Computed values

We ran transition-state theory on r²SCAN-D4//PBE0-D3(BJ) on the gas-phase reaction SiMe3(OMe) → SiHMe3 + HCHO (remark: not checked against measurements) and found that its log10 of the high-pressure-limit unimolecular rate constant k∞ in s⁻¹ at 200 °C is -20.4, its log10 of the high-pressure-limit unimolecular rate constant k∞ in s⁻¹ at 300 °C is -14.6 and its log10 of the high-pressure-limit unimolecular rate constant k∞ in s⁻¹ at 400 °C is -10.5. We ran RPBE//rev-vdW-DF2 on SiBrI* → SiI* + Br* on the Si-terminated (10-11) surface of hexagonal MoSi₂ (remark: not checked against measurements; the surface itself rearranges) and found that its ΔE of reaction with adsorbates at infinite separation is -0.51 eV. We ran r²SCAN+rVV10//rev-vdW-DF2 on Ru(CH3C(CH)C(CH2)CH3)(CO)3 adsorbed on Ru/Si-terminated CsCl-type RuSi(110) (remark: the same calculation in rev-vdW-DF2 missed its lab check) and found that its formation energy referenced to solid Ru and gas-phase CH₄, H₂O and H₂ is 10.89 eV. When the gas-phase reaction Al(CH3CH(CH2)CH3)2(EtCp) → AlH(CH3CH(CH2)CH3)(EtCp) + CH3C(CH2)CH3 is calculated with transition-state theory on ωB97M-V//PBE0-D3(BJ) with Lindemann falloff (remark: this method missed its lab check on main-group rates), the log10 k (s⁻¹) at 300 °C in 100 Pa N₂ is 0.0. When the gas-phase dissociation WSF3 → WSF2 + F is calculated with r²SCAN-D4//ωB97X-D3(BJ) (remark: not checked against measurements), the bond cleavage energy at 0 K is 5.14 eV. We ran r²SCAN-D4/SMD//B3LYP-D4 on the aqueous cleavage of the Sb-O bond of Sb(OH)2-OSb(OH)2 (a cluster model of the native oxide of a III-V compound of Sb) by OH⁻ (3 further explicit waters, etchant at 1 mol/L, associative path) (remark: this method missed its lab check; the change with temperature is unreliable) and found that its log10 of the pseudo-first-order Eyring rate constant per bond in s⁻¹ at 80 °C and 1 mol/L etchant is 9.2. When hydroxylated wurtzite ZnO(0001) with 5.6 bridging OH per nm², plus 3.7 HF per nm² adsorbed on it (periodic surface cell, 1.08 nm² in area) is calculated with r²SCAN+rVV10 (remark: a rebuilt layer, which a real surface needn't reach; the polar slab has an unscreened field), the avg. Bader partial charge, added H on 1 O is 0.65 e and the mean H-O bond distance for added H coordinated to 1 O is 0.989 angstrom. When a silicon dangling bond back-bonded to three silicon atoms near the interface of Al₂O₃ with Si(001) (0.5 Å into the Si from interface 2, the lower (001) face of Si against Al2O3, total charge 0, reaction: Si• + HF → Si-F + H) is calculated with r2SCAN (remark: one path at one site in one model; the released atom ends up bonded, not free; an end point may not be fully relaxed; more than one step, with one saddle converged; the path dips below its end; the products have a lower arrangement; only H's modes are counted, with one too many at the saddle; not checked against measurements), the ZPE correction to Ea,fwd with ordinary hydrogen (protium) is -0.148 eV, the ΔE_ZPE‡ (forward, D) is -0.105 eV, the change in reverse barrier height due to zero-point energy, H case is -0.047 eV, the ΔZPE‡_rev (D) is -0.033 eV, the ΔE_ZPE (reaction, H) is -0.101 eV and the reaction ZPE change, products minus reactants, with D is -0.071 eV. When the aqueous conversion of [Zr(C2H4NO2)2(OH)2(H2O)] (capped octahedral, singlet, ligand bound by 2 amine N and 2 carboxyl O) to [Zr(C2H4NO2)(C2H5NO2)(OH)3(H2O)] (octahedral, singlet, ligand bound by 2 carboxyl O, protonated at amine N) (balanced by liquid water; ligand, in any protonation state: glycinate) is calculated with PBE0-D3(BJ)/SMD//B3LYP-D4 with no outer waters (remark: not checked against measurements), the ΔG° at 25 °C is 5.2 kJ mol⁻¹. We ran HSE06 on a vanadium-for-In substitution in c-In₂O₃ (minimum-energy configuration at every charge state) (remark: the supercell may bias an open shell's anisotropy; not checked against measurements) and found that its defect level E(+2/+1) − Ev, hydrostatic strain with ΔV/V₀ = -1.5% is 1.485 eV, its defect level E(+2/+1) − Ev, hydrostatic strain with ΔV/V₀ = +1.5% is 1.589 eV, its ε(+2/+1) − E_VBM at -2% (001) biaxial strain, lowest-energy orientation is 1.461 eV, its ε(+2/+1) − E_VBM at +2% (001) biaxial strain, lowest-energy orientation is 1.619 eV, its thermodynamic transition level (+2/+1) relative to the valence band maximum, uniaxial stress along [110] giving -1% strain, energetically preferred orientation is 1.531 eV and its thermodynamic transition level (+2/+1) relative to the valence band maximum, uniaxial stress along [110] giving +1% strain, energetically preferred orientation is 1.565 eV. When the reaction Ru(dmbd)(CO)3 → Ru(dmbd)(CO)2* + CO* (Ru(dmbd)(CO)3 = tricarbonyl(2,3-dimethylbutadiene)ruthenium) at a full inhibitor layer of acetylacetone (enol) (bound by Hacac → C5H7O2* + ½ H2; 2.7 per nm²), less one molecule per cell, on clean copper (111) surface (1.48 nm² of surface per supercell) is calculated with rev-vdW-DF2//r²SCAN+rVV10 (remark: not checked against measurements; from a constrained structure, not a true saddle; the inhibitors move aside, over an unknown barrier), the transition-state energy relative to the separated reactants is -0.30 eV and the activation barrier relative to the adsorbed state is 0.51 eV. We ran HSE06-D3//r²SCAN+rVV10 on Hf(OtBu)4 adsorbed on 4H-SiC(0001), with one OH on each top Si atom (undissociated, 0.56 molecules/nm²) (remark: not checked against measurements; an idealized termination) and found that its binding energy to the surface (negative if bound) is -0.88 eV.